Relaxed structures from a DFT study of interstitial B in InAl3As4 (P-43m)

They can include metastable forms and reference structures, such as a clean host or a free molecule. Learned potentials proposed many of the starting structures, and made any amorphous part.

A periodic cell (Al36As48BIn12, charge -2, atomic moments summing to 0.3 μB), relaxed in r2SCAN:
97
Lattice="5.7807 11.5614 5.7807 5.7807 5.7807 -11.5614 -5.7807 11.5614 -5.7807" pbc="T T T"
Al 2.896 11.546 -14.43
Al 0.016 14.463 -14.427
B 1.108 19.806 -14.064
As 1.558 15.843 -13.097
As 1.791 21.507 -13.134
As 4.265 13.043 -13.014
In 0.586 18.199 -12.434
Al 2.885 14.473 -11.55
In -0.013 11.595 -11.548
Al -2.821 14.526 -11.472
Al 3.07 20.247 -11.483
In 5.71 6.129 -11.176
As -1.326 16.038 -10.267
As 4.082 10.17 -10.15
As 1.464 13.14 -10.054
As 4.334 15.824 -10.069
As 1.567 18.868 -10.08
As 4.379 21.667 -10
Al 4.948 8.264 -8.925
Al -0.084 14.569 -8.783
Al 2.807 11.616 -8.685
Al 5.818 14.415 -8.683
Al 2.9 17.315 -8.717
Al 0.032 20.2 -8.707
Al 2.917 23.132 -8.656
Al -2.924 11.547 -8.6
Al 5.806 20.221 -8.649
As -1.457 13.094 -7.357
As 1.488 10.066 -7.291
As 4.306 13.021 -7.314
As 1.529 15.813 -7.326
As 7.309 15.807 -7.285
As 4.26 18.839 -7.311
As 1.515 21.609 -7.301
As 7.251 21.626 -7.284
As 4.26 24.666 -7.267
As 3.817 7.07 -7.112
In 5.861 11.392 -5.949
Al -2.892 8.712 -5.789
In 0.003 11.593 -5.815
Al 2.916 14.422 -5.817
Al 8.694 14.417 -5.768
Al -2.737 14.491 -5.82
In 5.766 17.321 -5.816
In 0.119 17.395 -5.801
Al 2.918 20.249 -5.777
Al 8.618 20.226 -5.814
Al 2.744 8.656 -5.694
As -1.351 9.952 -4.321
As 4.308 10.012 -4.339
As 1.553 13.038 -4.293
As 7.271 12.971 -4.342
As 4.284 15.801 -4.295
As -1.356 15.868 -4.308
As 7.252 18.816 -4.295
As 4.268 21.64 -4.252
As 1.484 7.208 -4.18
As -3.826 13.116 -4.151
As 10.04 15.812 -4.245
As 1.562 18.899 -4.225
Al 3 5.676 -2.958
Al 0.029 2.879 -2.864
Al -2.656 11.413 -2.891
Al 2.921 11.495 -2.925
Al 5.744 14.337 -2.925
Al 0.07 14.425 -2.887
Al 8.5 17.188 -2.887
Al -2.751 17.342 -2.919
Al 2.929 17.326 -2.891
Al 5.777 20.225 -2.897
Al 0.02 8.582 -2.833
Al 0.085 20.317 -2.801
As 1.559 4.267 -1.497
As 4.315 7.256 -1.532
As 1.563 9.996 -1.506
As -1.387 13.032 -1.473
As 4.244 13.007 -1.505
As 7.178 15.688 -1.483
As 1.548 15.831 -1.491
As -1.441 18.875 -1.503
As 4.273 18.854 -1.5
As 1.422 21.777 -1.315
In 0.037 5.741 0.019
Al 2.961 8.627 0
In 0.11 11.535 0.017
In 5.824 11.572 0.008
Al 2.917 14.436 0.025
In 5.784 17.331 0
In 0.067 17.374 0.015
As 1.565 7.252 1.509
As 4.334 10.038 1.51
As 7.321 13.077 1.528
As 4.292 15.828 1.531
As 1.554 18.877 1.532
As 1.561 13.053 1.556
Al 2.951 11.525 2.916
As 4.286 13.077 4.286

A periodic cell (Al36As48BIn12, charge -2, atomic moments summing to 0.4 μB), relaxed in r2SCAN:
97
Lattice="5.7807 11.5614 5.7807 5.7807 5.7807 -11.5614 -5.7807 11.5614 -5.7807" pbc="T T T"
In 0.056 17.272 -17.103
Al 2.882 11.57 -14.432
As 0.72 16.069 -14.173
Al 2.978 17.387 -14.181
As 4.22 13.125 -13.06
B 2.066 16.21 -12.727
Al 2.853 14.692 -11.608
In 0.309 17.246 -11.632
Al 2.932 20.258 -11.553
Al 2.926 8.656 -11.546
In 0.025 11.588 -11.537
In 5.769 17.388 -11.541
As 4.299 10.066 -10.057
As 1.547 13.134 -10.1
As -1.421 15.869 -10.136
As 7.236 24.559 -10.079
As 4.317 15.867 -10.01
As 1.549 18.91 -10.011
As 4.293 21.633 -10.042
Al 5.35 25.707 -8.937
Al 2.935 5.73 -8.659
Al 5.8 8.64 -8.678
Al 0.021 8.683 -8.652
Al 2.874 11.579 -8.714
Al 0.01 14.456 -8.702
Al 5.771 14.454 -8.71
Al 2.926 17.371 -8.659
Al 5.806 20.25 -8.654
Al 2.804 23.043 -8.676
Al -2.894 11.559 -8.623
As 7.229 15.866 -7.381
As 1.523 10.078 -7.287
As 7.29 10.051 -7.287
As -1.492 13.091 -7.29
As 4.271 13.071 -7.319
As 1.517 15.858 -7.301
As 4.296 18.882 -7.26
As 1.448 21.583 -7.255
As 7.301 21.618 -7.251
As 4.347 7.222 -7.248
As 10.123 18.797 -7.201
As 4.123 24.494 -7.242
Al 8.492 14.377 -5.944
Al 2.89 2.904 -5.757
In 0.011 5.788 -5.765
Al 2.914 8.637 -5.822
In 5.736 11.525 -5.808
In -0.015 11.552 -5.764
Al -2.872 14.497 -5.785
Al 2.907 14.463 -5.805
In 0.039 17.391 -5.797
In 5.824 17.367 -5.774
Al 2.907 20.259 -5.759
Al -2.915 8.7 -5.703
As 9.762 15.73 -4.478
As 1.52 7.303 -4.275
As 4.248 10.038 -4.279
As 7.236 13.02 -4.3
As 1.539 13.072 -4.299
As -1.448 15.869 -4.311
As 4.301 15.852 -4.294
As 1.532 18.88 -4.253
As -1.529 10.108 -4.218
As -4.151 13.125 -4.225
As 7.321 18.848 -4.237
As 4.289 21.64 -4.25
Al 2.925 5.762 -2.952
Al -0.024 8.676 -2.897
Al 5.76 8.662 -2.889
Al 2.883 11.553 -2.885
Al 5.783 14.443 -2.899
Al 0.108 14.534 -2.925
Al -2.892 17.308 -2.932
Al 2.961 17.391 -2.888
Al 0.003 20.251 -2.865
Al -0.003 2.88 -2.84
As -1.532 18.82 -1.556
As 1.528 4.305 -1.53
As 4.255 7.284 -1.52
As 1.481 10.07 -1.494
As 4.274 13.07 -1.503
As -1.35 13.246 -1.496
As 7.28 15.824 -1.497
As 1.597 15.876 -1.534
As 4.289 18.897 -1.464
As 1.488 21.628 -1.447
In -0.03 5.807 -0.052
In -0.001 17.3 -0.064
Al 2.879 8.678 -0.006
In 5.789 11.59 0.028
Al 2.917 14.471 0.017
As 1.5 7.274 1.484
As 4.279 10.06 1.507
As 1.543 13.09 1.527
As 7.295 13.079 1.547
As 4.292 15.847 1.535
Al 2.936 11.588 2.913

A periodic cell (Al18As24BIn6, atomic moments summing to 0.4 μB), relaxed in r2SCAN with forces of up to 0.25 eV/Å left:
49
Lattice="-5.7807 -5.7807 5.7807 -5.7807 5.7807 5.7807 -5.7807 0 -11.5614" pbc="T T T"
As -7.327 -1.469 -10.008
As -7.697 1.308 -7.136
In -5.689 0.136 -5.945
Al -8.53 -2.868 -5.799
In -11.586 -0.048 -5.722
Al -8.85 2.903 -5.709
In -11.577 -5.622 -5.601
As -7.147 -1.437 -4.364
As -9.782 -4.213 -4.21
As -10.127 1.48 -4.2
Al -8.511 0.072 -2.966
Al -2.901 -0.011 -2.894
Al -11.594 2.904 -2.866
Al -12.414 -2.947 -2.835
B -10.445 -3.075 -2.65
As -9.7 -1.524 -1.581
As -10.02 4.299 -1.569
As -4.286 -1.516 -1.525
As -13.034 1.457 -1.524
As -7.228 1.577 -1.537
In -11.459 -0.134 -0.16
Al -8.522 -2.907 0.025
In -5.813 -0.008 -0.034
Al -8.671 2.906 -0.033
As -13.012 -1.571 1.392
As -10.056 1.462 1.411
As -10.001 -4.264 1.459
As -4.367 1.508 1.521
As -7.296 4.282 1.496
As -7.258 -1.475 1.557
Al -11.521 -2.889 2.806
Al -11.526 2.875 2.823
Al -5.86 -2.911 2.947
Al -14.298 -0.054 2.858
Al -3.119 -0.116 2.894
Al -8.669 0.039 2.877
Al -5.834 2.922 2.94
As -10.089 -1.478 4.2
As -7.351 -4.286 4.329
As -12.98 1.488 4.252
As -7.297 1.498 4.324
As -4.36 -1.626 4.358
As -4.394 4.369 4.37
Al -8.828 -2.9 5.726
In -11.532 -0.015 5.784
Al -8.68 2.92 5.795
As -7.603 -1.386 7.2
As -10.128 1.576 7.293
Al -8.824 0.091 8.719

A periodic cell (Al18As24BIn6, atomic moments summing to 0.5 μB), relaxed in r2SCAN with forces of up to 0.37 eV/Å left:
49
Lattice="-5.7807 -5.7807 5.7807 -5.7807 5.7807 5.7807 -5.7807 0 -11.5614" pbc="T T T"
As -7.87 1.289 -7.107
In -5.437 0.632 -6.406
Al -8.513 -2.81 -5.729
In -11.575 -0.031 -5.723
Al -8.897 2.933 -5.664
In -11.6 -5.62 -5.592
As -7.004 -1.318 -4.51
As -9.829 -4.192 -4.154
As -10.141 1.474 -4.156
Al -8.474 -0.006 -3.042
Al -2.926 -0.038 -2.903
Al -11.628 2.899 -2.832
Al -12.435 -3.04 -2.734
B -10.444 -3.315 -2.405
As -9.731 -1.579 -1.616
As -7.276 1.55 -1.557
As -10.009 4.304 -1.598
As -4.296 -1.536 -1.526
As -13.075 1.465 -1.48
In -11.435 -0.121 -0.178
In -5.803 0.018 -0.056
Al -8.483 -2.882 0.045
Al -8.686 2.907 -0.031
As -12.975 -1.581 1.365
As -10.05 1.46 1.423
As -9.971 -4.224 1.471
As -4.376 1.515 1.526
As -7.305 4.279 1.491
As -7.216 -1.452 1.562
As -1.565 -1.483 1.559
Al -11.528 -2.902 2.833
Al -14.266 -0.089 2.824
Al -11.567 2.917 2.768
Al -3.171 -0.159 2.872
Al -8.676 0.019 2.881
Al -5.854 2.916 2.946
Al -5.872 -2.942 2.957
As -10.085 -1.491 4.23
As -12.983 1.492 4.232
As -7.383 -4.303 4.328
As -7.316 1.49 4.329
As -4.382 -1.655 4.374
As -4.417 4.366 4.378
Al -8.802 -2.897 5.764
In -11.542 -0.005 5.777
Al -8.702 2.901 5.803
As -7.515 -1.435 7.262
As -10.123 1.544 7.314
Al -8.804 0.055 8.738

A periodic cell (Al36As48BIn12, charge +3), relaxed in r2SCAN:
97
Lattice="5.7807 11.5614 5.7807 5.7807 5.7807 -11.5614 -5.7807 11.5614 -5.7807" pbc="T T T"
As 1.481 15.794 -13.041
Al 2.888 14.41 -11.567
In -0.008 17.332 -11.564
Al 2.892 20.22 -11.421
As 4.255 10.071 -10.084
As 1.509 13.052 -10.054
As -1.502 15.826 -10.068
As 4.236 15.843 -10.066
As 1.482 18.811 -10.021
As 4.302 21.628 -10.034
Al 5.647 8.661 -8.673
Al 2.866 11.537 -8.676
Al -0.004 14.437 -8.698
Al 5.793 14.482 -8.68
Al 5.787 25.971 -8.669
Al 2.88 17.331 -8.633
Al 0.013 20.217 -8.64
Al 5.778 20.227 -8.643
Al 2.897 23.098 -8.645
As 7.392 9.946 -7.39
As 4.242 7.259 -7.272
As 1.499 10.042 -7.288
As -1.487 13.04 -7.321
As 4.277 13.065 -7.34
As 1.491 15.786 -7.266
As 7.285 15.848 -7.283
As 4.265 18.84 -7.281
As 1.503 21.603 -7.27
As 7.279 21.613 -7.278
As 4.267 24.621 -7.288
Al -2.888 14.441 -5.916
Al 2.868 8.656 -5.786
In 0.004 11.55 -5.794
Al 2.924 14.438 -5.77
Al 8.686 14.482 -5.785
In 0.065 17.421 -5.842
In 5.781 17.352 -5.776
Al 2.887 20.216 -5.774
Al 8.641 20.228 -5.774
In 5.769 23.116 -5.78
Al 2.89 26.001 -5.785
In 5.722 11.64 -5.721
As 1.51 7.273 -4.275
As -1.474 10.014 -4.304
As 4.3 10.007 -4.292
As 1.543 13.03 -4.301
As 7.338 13.058 -4.282
As 4.297 15.825 -4.283
As 7.286 18.838 -4.269
As 4.276 21.598 -4.282
As -4.157 13.159 -4.16
As -1.606 15.727 -4.172
As 10.078 15.847 -4.243
As 1.502 18.839 -4.225
Al 2.889 5.758 -2.918
Al -0.002 8.63 -2.895
Al -2.884 11.399 -2.889
Al 2.932 11.552 -2.903
Al 0.145 14.44 -2.891
Al 5.79 14.436 -2.898
B -2.893 14.456 -2.896
Al 2.923 17.319 -2.887
Al 8.646 17.328 -2.887
Al 5.779 20.22 -2.895
Al -0.001 20.263 -2.877
Al 2.898 23.109 -2.919
As -1.617 13.166 -1.621
As 1.484 4.288 -1.531
As -1.516 7.267 -1.519
As 4.225 7.283 -1.504
As 1.501 10.06 -1.546
As 4.284 13.06 -1.518
As 1.535 15.849 -1.483
As 7.285 15.816 -1.51
As 4.279 18.841 -1.516
As -1.48 18.879 -1.483
As 1.542 21.628 -1.487
In -0.006 5.783 -0.013
Al 2.886 8.701 0.012
In 5.791 11.57 -0.005
Al 2.922 14.446 -0.005
In 0.01 17.342 0.005
In 5.787 17.335 -0.016
Al 2.896 20.192 0.003
In 0.071 11.5 0.067
As 1.486 7.312 1.482
As 4.284 10.069 1.501
As 1.51 13.096 1.507
As 7.297 13.057 1.501
As 4.288 15.833 1.493
As 1.514 18.828 1.51
Al 2.895 5.915 2.893
Al 2.894 11.549 2.891
Al 5.791 14.447 2.856
Al 2.889 17.309 2.885
As 4.269 13.109 4.265
In 5.705 11.509 5.702

A periodic cell (Al36As48BIn12, charge +1), relaxed in r2SCAN:
97
Lattice="5.7807 11.5614 5.7807 5.7807 5.7807 -11.5614 -5.7807 11.5614 -5.7807" pbc="T T T"
Al 2.887 11.557 -14.443
Al -0.003 14.465 -14.437
As 1.522 15.857 -13.073
As 1.795 21.562 -13.141
As 4.253 13.051 -13.025
In 0.027 17.372 -11.573
Al 2.895 14.471 -11.545
Al 3.049 20.173 -11.518
In 5.807 5.916 -11.414
As 3.97 10.227 -10.216
As 1.441 13.143 -10.072
As 4.32 15.832 -10.064
As -1.517 15.876 -10.08
As 1.547 18.857 -10.072
As 4.312 21.642 -10.042
As 7.296 24.649 -10.028
Al -0.022 8.679 -8.657
Al 4.83 8.661 -8.662
B 6.836 8.669 -8.66
Al 5.809 14.439 -8.671
Al -0.02 14.515 -8.682
Al 2.917 17.322 -8.685
Al 0.031 20.231 -8.681
Al 5.772 20.216 -8.683
Al 2.881 23.119 -8.678
Al -2.891 11.57 -8.646
Al 2.752 11.656 -8.65
As 1.465 10.074 -7.262
As 4.29 13.041 -7.316
As -1.47 13.081 -7.316
As 1.539 15.831 -7.298
As 7.298 15.829 -7.279
As 4.265 18.847 -7.299
As 1.513 21.621 -7.28
As 7.212 21.647 -7.329
As 4.248 24.65 -7.298
As 10.055 18.868 -7.241
As 3.938 7.106 -7.119
In 5.826 11.444 -5.916
Al 8.526 20.216 -5.859
Al -2.892 8.685 -5.757
In -0.009 11.593 -5.757
Al 2.918 14.432 -5.791
Al -2.732 14.522 -5.813
Al 8.682 14.454 -5.771
In 5.757 17.324 -5.804
In 0.107 17.401 -5.8
Al 2.911 20.246 -5.777
In 5.747 23.152 -5.779
Al 2.75 8.681 -5.677
As -1.453 10.022 -4.272
As 4.307 10.024 -4.32
As 1.552 13.049 -4.276
As 7.273 13 -4.346
As 4.277 15.821 -4.284
As -1.356 15.867 -4.3
As 10.051 15.862 -4.25
As 7.235 18.834 -4.275
As 4.272 21.636 -4.262
As 1.445 7.249 -4.2
As -3.985 13.135 -4.195
As 1.55 18.895 -4.235
Al 0.003 2.889 -2.863
Al 2.899 5.779 -2.864
Al 2.92 11.516 -2.908
Al 5.743 14.364 -2.933
Al 0.088 14.45 -2.882
Al 8.507 17.223 -2.899
Al 2.915 17.339 -2.884
Al -2.7 17.397 -2.943
Al -0.016 8.64 -2.829
Al -2.731 11.502 -2.819
Al 0.054 20.299 -2.848
As 1.523 4.26 -1.471
As 4.313 7.288 -1.513
As 1.551 10.014 -1.506
As -1.376 13.04 -1.481
As 4.255 13.03 -1.508
As 7.181 15.74 -1.494
As 1.549 15.845 -1.479
As -1.44 18.902 -1.484
As 4.263 18.862 -1.49
As 1.5 21.71 -1.406
In 0.036 5.787 0.026
Al 2.939 8.655 0.012
In 0.106 11.528 0.031
In 5.797 11.571 0.006
Al 2.914 14.435 0.019
Al 8.655 14.45 0.011
In 5.754 17.333 0.006
In 0.038 17.357 0.009
As 1.556 7.269 1.53
As 4.309 10.058 1.515
As 1.552 13.062 1.549
As 7.288 13.073 1.534
As 4.277 15.829 1.531
Al 2.93 11.542 2.922

A periodic cell (Al36As48BIn12, charge -1), relaxed in r2SCAN with forces of up to 0.12 eV/Å left:
97
Lattice="5.7807 11.5614 5.7807 5.7807 5.7807 -11.5614 -5.7807 11.5614 -5.7807" pbc="T T T"
In 0.083 17.47 -17.185
Al 0.025 14.474 -14.434
B 1.116 19.794 -14.004
As 1.565 15.845 -13.101
As 1.827 21.519 -13.119
As 4.265 13.049 -13.022
In 0.573 18.166 -12.385
In 0.002 11.598 -11.569
Al -2.798 14.532 -11.477
Al 2.893 14.478 -11.549
Al 3.092 20.238 -11.477
As -1.312 16.047 -10.267
As 4.08 10.168 -10.176
As 1.464 13.139 -10.063
As 4.344 15.827 -10.077
As 1.582 18.875 -10.071
As 4.399 21.672 -10.004
Al -0.078 14.574 -8.776
Al -2.872 11.575 -8.651
Al 2.802 11.628 -8.687
Al 5.83 14.419 -8.698
Al 2.911 17.31 -8.721
Al 0.044 20.208 -8.704
Al 5.822 20.214 -8.667
Al 2.934 23.13 -8.661
Al 4.956 8.584 -8.613
As 1.487 10.07 -7.299
As 4.325 13.02 -7.325
As -1.46 13.102 -7.339
As 1.546 15.805 -7.332
As 7.321 15.81 -7.295
As 4.273 18.838 -7.33
As 1.534 21.612 -7.302
As 7.267 21.628 -7.305
As 4.275 24.67 -7.28
As 10.09 18.85 -7.245
As 3.808 7.074 -7.123
In 5.885 11.413 -5.934
Al -2.843 8.668 -5.775
In 0.011 11.604 -5.812
Al 2.928 14.414 -5.824
Al 8.713 14.441 -5.776
Al -2.779 14.477 -5.805
In 5.763 17.312 -5.837
In 0.115 17.369 -5.817
Al 2.93 20.239 -5.792
Al 8.593 20.21 -5.832
Al 2.731 8.669 -5.685
As -1.359 9.976 -4.32
As 4.323 10.013 -4.348
As 1.565 13.04 -4.293
As 7.303 12.987 -4.345
As -1.364 15.848 -4.314
As 4.302 15.789 -4.308
As 10.07 15.859 -4.263
As 7.243 18.812 -4.311
As 1.572 18.872 -4.254
As 4.291 21.636 -4.279
As 1.483 7.212 -4.179
As -3.969 13.108 -4.171
Al 3.01 5.684 -2.958
Al 0.033 2.88 -2.871
Al -2.868 5.77 -2.886
Al -2.694 11.441 -2.912
Al 2.935 11.494 -2.933
Al 5.762 14.337 -2.933
Al 0.078 14.422 -2.891
Al 8.486 17.193 -2.915
Al -2.734 17.347 -2.928
Al 2.941 17.312 -2.909
Al 5.78 20.227 -2.904
Al 0.079 20.274 -2.853
Al 0.02 8.6 -2.835
As 1.553 4.259 -1.496
As 4.326 7.259 -1.536
As 1.576 9.997 -1.513
As -1.393 13.03 -1.492
As 4.261 13.006 -1.518
As 7.203 15.688 -1.495
As 1.56 15.828 -1.503
As 4.292 18.834 -1.519
As -1.432 18.877 -1.504
As 1.531 21.687 -1.418
In 0.056 5.768 0.007
Al 2.975 8.635 -0.005
In 0.114 11.533 -0.003
In 5.839 11.575 -0.002
Al 2.931 14.431 0.008
In 5.806 17.324 -0.012
In 0.08 17.367 -0.001
As 1.582 7.257 1.507
As 4.349 10.049 1.504
As 1.576 13.047 1.538
As 7.327 13.084 1.514
As 4.302 15.827 1.514
As 1.552 18.875 1.524
Al 2.962 11.529 2.911

A periodic cell (Al36As48BIn12, atomic moments summing to 0.4 μB), relaxed in r2SCAN:
97
Lattice="5.7807 11.5614 5.7807 5.7807 5.7807 -11.5614 -5.7807 11.5614 -5.7807" pbc="T T T"
Al 2.894 11.562 -14.439
Al -0.006 14.469 -14.438
As 1.512 15.858 -13.069
As 1.836 21.567 -13.128
As 4.268 13.031 -13.005
Al 2.894 14.467 -11.555
In 0.004 17.413 -11.62
In 5.793 11.509 -11.483
Al 3.03 20.2 -11.513
In 5.84 5.934 -11.395
As 3.933 10.193 -10.182
As 1.444 13.144 -10.078
As 4.317 15.83 -10.069
As -1.515 15.887 -10.097
As 1.534 18.855 -10.081
As 4.321 21.64 -10.023
As 7.296 24.647 -10.028
Al 4.939 8.656 -8.666
Al 5.804 14.43 -8.677
Al -0.016 14.523 -8.703
Al 2.904 17.32 -8.701
Al 0.016 20.222 -8.691
Al 5.781 20.217 -8.68
Al 2.885 23.119 -8.674
B 6.906 8.657 -8.647
Al -2.882 11.574 -8.648
Al 2.736 11.647 -8.647
As 1.444 10.072 -7.258
As 4.29 13.028 -7.314
As -1.455 13.089 -7.34
As 1.537 15.833 -7.299
As 7.296 15.823 -7.282
As 4.259 18.842 -7.314
As 1.503 21.615 -7.29
As 7.224 21.64 -7.33
As 4.25 24.649 -7.294
As 3.906 7.128 -7.153
As 10.054 18.855 -7.231
In 5.86 11.425 -5.937
Al -2.886 8.682 -5.755
In -0.033 11.589 -5.757
Al 2.907 14.418 -5.8
Al -2.756 14.489 -5.821
Al 8.694 14.458 -5.772
In 5.741 17.311 -5.814
In 0.094 17.388 -5.79
Al 2.909 20.243 -5.79
Al 8.521 20.207 -5.85
In 5.755 23.146 -5.783
Al 2.74 8.675 -5.686
As -1.44 9.996 -4.26
As 4.305 10.027 -4.336
As 1.533 13.047 -4.279
As 7.278 12.999 -4.349
As 4.268 15.803 -4.289
As -1.387 15.869 -4.304
As 10.053 15.873 -4.253
As 7.214 18.819 -4.285
As 4.268 21.632 -4.271
As 1.449 7.238 -4.198
As -3.945 13.121 -4.2
As 1.554 18.895 -4.24
Al -0.006 2.882 -2.859
Al 2.891 5.76 -2.86
Al 2.911 11.509 -2.921
Al 0.056 14.449 -2.887
Al 5.744 14.354 -2.936
Al 8.495 17.222 -2.902
Al 2.908 17.327 -2.89
Al -2.72 17.401 -2.913
Al 5.751 20.233 -2.881
Al -0.011 8.617 -2.82
Al -2.752 11.49 -2.845
Al 0.068 20.31 -2.846
As 1.506 4.253 -1.464
As 4.304 7.277 -1.512
As 1.548 10.013 -1.506
As -1.404 13.04 -1.481
As 4.246 13.023 -1.517
As 7.176 15.733 -1.496
As 1.533 15.84 -1.484
As 4.257 18.85 -1.496
As -1.424 18.92 -1.491
As 1.513 21.715 -1.404
Al 2.928 8.645 0.011
In 0.091 11.535 0.018
In 5.792 11.567 0
Al 2.905 14.432 0.013
Al 8.652 14.448 0.014
In 5.753 17.328 0.006
In 0.03 17.358 0.012
As 1.547 7.261 1.526
As 4.309 10.053 1.511
As 1.549 13.055 1.544
As 7.281 13.067 1.532
As 4.269 15.823 1.527
Al 2.931 11.54 2.92

A periodic cell (Al36As48BIn12, charge +2, atomic moments summing to 0.4 μB), relaxed in r2SCAN with forces of up to 0.10 eV/Å left:
97
Lattice="5.7807 11.5614 5.7807 5.7807 5.7807 -11.5614 -5.7807 11.5614 -5.7807" pbc="T T T"
As 1.497 18.895 -15.791
Al 2.861 11.588 -14.42
Al -0.025 14.462 -14.398
Al 2.861 17.363 -14.412
As 4.239 13.083 -13.041
As 1.475 15.854 -13.031
As 4.252 18.87 -13.045
As 4.239 24.658 -13.034
In 0.025 11.578 -11.595
In 5.714 5.869 -11.483
Al 2.898 8.696 -11.533
In 5.759 11.596 -11.532
Al 2.846 14.449 -11.538
In -0.02 17.371 -11.536
In 5.75 17.35 -11.548
Al 2.873 20.25 -11.541
In 5.752 23.163 -11.538
As 4.254 15.826 -10.051
As 4.267 10.079 -10.032
As 1.46 13.054 -10.001
As 7.268 13.088 -10.024
As -1.528 15.87 -10.029
As 1.492 18.867 -10.034
As 7.27 18.853 -10.047
As 4.259 21.64 -10.046
As 7.25 24.647 -10.013
Al 0.13 8.674 -8.652
Al 2.875 17.336 -8.693
Al 5.761 20.238 -8.693
Al 2.869 23.123 -8.662
Al 2.903 5.789 -8.636
Al 5.767 8.703 -8.633
Al -2.98 11.617 -8.572
Al 2.889 11.566 -8.639
Al 8.645 11.59 -8.638
Al -0.044 14.47 -8.646
Al 5.768 14.472 -8.645
Al 8.638 17.362 -8.64
As 4.257 7.313 -7.26
As 7.273 10.081 -7.256
As -1.539 13.102 -7.251
As 4.264 13.081 -7.272
As 1.521 15.832 -7.279
As 7.261 15.861 -7.253
As 4.275 18.832 -7.318
As 10.02 18.893 -7.282
As 7.267 21.591 -7.277
As 1.462 21.655 -7.266
As 1.496 10.1 -7.226
As 4.214 24.628 -7.241
Al 2.888 20.221 -5.896
In 0.033 5.745 -5.751
Al 2.886 8.688 -5.75
In 5.768 11.582 -5.758
Al 2.873 14.423 -5.761
In -0.025 17.306 -5.829
In 5.759 17.373 -5.757
Al 2.864 2.913 -5.727
Al -2.986 8.759 -5.7
In -0.043 11.594 -5.741
Al -2.907 14.496 -5.742
Al 8.643 14.479 -5.746
As 1.47 7.323 -4.26
As 4.266 10.074 -4.257
As 4.29 15.808 -4.292
As 7.312 18.837 -4.271
As -1.533 10.084 -4.238
As 1.488 13.073 -4.242
As 7.276 13.079 -4.249
As 10.039 15.842 -4.234
As -1.496 15.884 -4.229
As 1.552 18.958 -4.152
As 4.161 21.542 -4.152
B 3.515 19.574 -3.533
Al -0.023 2.934 -2.868
Al 2.863 5.793 -2.857
Al -0.039 8.69 -2.854
Al 5.768 8.688 -2.883
Al 2.868 11.554 -2.866
Al 5.762 14.428 -2.869
Al -0.013 14.455 -2.863
Al 2.902 17.225 -2.898
Al -0.077 20.325 -2.795
As 4.157 18.969 -1.563
As 1.478 4.303 -1.471
As 4.264 7.331 -1.477
As 1.481 10.061 -1.48
As 4.246 13.072 -1.489
As 7.273 15.836 -1.513
As 1.472 15.851 -1.467
As 1.421 21.692 -1.418
Al 2.86 8.691 0.04
In 5.75 11.595 0.041
Al 2.866 14.449 0.013
As 4.242 10.089 1.529
As 7.256 13.096 1.542
As 4.226 15.873 1.506

A periodic cell (Al36As48BIn12, charge +3), relaxed in r2SCAN with forces of up to 0.17 eV/Å left:
97
Lattice="5.7807 11.5614 5.7807 5.7807 5.7807 -11.5614 -5.7807 11.5614 -5.7807" pbc="T T T"
As 1.454 15.863 -13.103
As 4.227 18.826 -13.062
Al 2.879 14.436 -11.766
In -0.021 17.344 -11.545
Al 2.888 20.223 -11.528
As 4.312 9.985 -10.092
As -1.509 15.826 -10.057
As 4.274 21.619 -10.053
As 4.189 15.691 -9.969
As 1.498 18.835 -10.047
As 7.279 18.824 -10.002
As 1.666 13.144 -9.948
B 3.32 14.034 -9.075
Al 5.782 8.607 -8.67
Al 2.884 11.322 -8.664
Al 5.986 14.432 -8.658
Al 0.004 20.225 -8.65
Al 5.754 20.226 -8.665
Al 2.887 23.096 -8.655
Al 5.786 25.995 -8.711
Al -0.05 14.518 -8.591
Al 2.809 17.38 -8.578
As 4.181 13.131 -7.432
As 4.261 7.254 -7.296
As 7.287 10.021 -7.315
As -1.512 13.059 -7.283
As 4.27 18.847 -7.27
As 1.498 21.613 -7.271
As 7.331 21.585 -7.295
As 4.269 24.664 -7.29
As 1.455 9.99 -7.236
As 1.424 15.901 -7.201
As 7.32 15.859 -7.233
In 5.67 22.985 -5.917
Al 2.886 8.611 -5.78
In -0.025 11.559 -5.77
Al -2.894 14.446 -5.772
Al 8.705 14.435 -5.776
In 5.76 17.338 -5.759
Al 2.877 20.227 -5.766
Al 8.673 20.165 -5.778
In 5.907 11.425 -5.655
Al 2.809 14.513 -5.723
In -0.069 17.412 -5.698
As 1.511 7.247 -4.274
As -1.507 10.032 -4.288
As 4.232 10.035 -4.269
As -4.263 13.049 -4.277
As 1.494 13.043 -4.268
As 7.29 13.094 -4.257
As 4.273 15.82 -4.265
As 10.062 15.826 -4.28
As 7.288 18.814 -4.264
As -1.51 15.805 -4.25
As 1.513 18.859 -4.24
As 4.283 21.61 -4.236
Al 2.881 5.754 -2.875
Al 0.001 8.644 -2.931
Al -2.892 11.53 -2.92
Al 2.877 11.558 -2.87
Al 0.002 14.434 -2.872
Al 5.757 14.438 -2.861
Al -2.859 17.318 -2.871
Al 2.873 17.315 -2.878
Al 8.663 17.295 -2.887
Al 0.01 20.238 -2.867
Al 5.776 20.173 -2.884
Al 2.875 23.123 -2.878
As -1.483 7.238 -1.559
As 1.502 4.254 -1.499
As 4.251 7.292 -1.519
As 1.494 10.001 -1.505
As 4.257 13.047 -1.496
As 1.494 15.812 -1.493
As 7.276 15.811 -1.496
As -1.498 18.838 -1.505
As 4.261 18.818 -1.509
As 1.512 21.617 -1.493
In 0.091 11.636 -0.087
In 0.006 5.764 -0.007
Al 2.918 8.666 0.007
In 5.776 11.557 0.012
Al 2.874 14.425 0.002
Al 8.648 14.442 0.025
In 0.001 17.332 -0.003
In 5.768 17.319 -0.002
Al 2.889 20.211 -0.01
In 0.004 23.114 0.002
As 1.557 7.237 1.482
As 4.288 10.04 1.509
As 7.282 13.053 1.515
As 4.273 15.796 1.491
As 1.512 18.828 1.497
Al 2.896 17.31 2.844
Al 2.922 11.532 2.9
Al 5.78 14.436 2.892
As 4.281 13.049 4.268
